DFT results

O'3-NaNiO2 (C2/m) was studied in HSE06 hybrid DFT, where its E_form equals -1.35 eV/atom.